Rb2LiCoCl6 (space group P-3m1) by vdW-DF3-opt2 (remark: doubtful) -> harmonic average of the effective mass of holes over crystal directions 4.927 m₀
SnGeO3 (space group P21/c), sheet, 1 layer by vdW-DF3-opt2 -> harmonic average of the effective mass of holes over crystal directions 1.006 m₀
YLuF6 (space group Fm-3m) by r²SCAN (remark: doubtful) -> harmonic average of the effective mass of holes over crystal directions 5.232 m₀
Be2Ge2PAs3 (space group C2) by GGA-PBEsol -> harmonic average of the effective mass of holes over crystal directions 0.213 m₀, arithmetic mean of the Voigt and Reuss shear moduli 56.08 GPa, VRH-averaged elastic modulus E 136.0 GPa, νH 0.212, longitudinal wave speed cL in a polycrystal 5.793 km s⁻¹, polycrystalline transverse sound velocity 3.501 km s⁻¹
InGaS2Se (space group Cm) by r²SCAN -> harmonic average of the effective mass of holes over crystal directions 0.898 m₀
Ca2ZrSnN4 (space group P2/m) by GGA-PBEsol -> harmonic average of the effective mass of holes over crystal directions 0.375 m₀
AsP3Se6 (space group Cm) by rev-vdW-DF2 -> harmonic average of the effective mass of holes over crystal directions 0.344 m₀
In2AlNP2 (space group Imm2) by LAK -> harmonic average of the effective mass of holes over crystal directions 0.270 m₀
Ag2MnCr2S6 (space group C2/m) by WC (remark: doubtful: the gap is so narrow that the bands may be inverted) -> harmonic average of the effective mass of holes over crystal directions 2.725 m₀
TaNb3O10 (space group Pm) by BLYP -> harmonic average of the effective mass of holes over crystal directions 5.046 m₀, energy of mixing ΔE_mix (reference states: Ta2O5 and Nb2O5, both in space group Pbam) 0.822 meV per atom
Sn2Ge8S2Te7Se (space group Pm) by GGA-PBEsol (remark: doubtful: the gap is so narrow that the bands may be inverted) -> harmonic average of the effective mass of holes over crystal directions 0.063 m₀
MgZnCdSe2Te (space group Cmc21) by GGA-PBEsol -> harmonic average of the effective mass of holes over crystal directions 0.282 m₀, energy of mixing ΔE_mix (reference states: MgZn2Se2Te and MgCd2Se2Te, both in space group Cmc21) -5.264 meV per atom
ZnHgSe2 (space group Cm) by r²SCAN -> harmonic average of the effective mass of holes over crystal directions 0.137 m₀, arithmetic mean of the Voigt and Reuss shear moduli 19.31 GPa, VRH-averaged elastic modulus E 51.97 GPa, energy of mixing ΔE_mix (reference states: ZnSe and HgSe, both in space group P63mc) 21.70 meV per atom, νH 0.346, longitudinal wave speed cL in a polycrystal 3.475 km s⁻¹
PbAt2 (space group P63mc), sheet, 1 layer by mBEEF -> harmonic average of the effective mass of holes over crystal directions 1.021 m₀
MgAg2TiS4 (space group I-4) by BEEF-vdW -> harmonic average of the effective mass of holes over crystal directions 1.172 m₀
MgCd3SeTe3 (space group P3m1) by LDA -> harmonic average of the effective mass of holes over crystal directions 0.199 m₀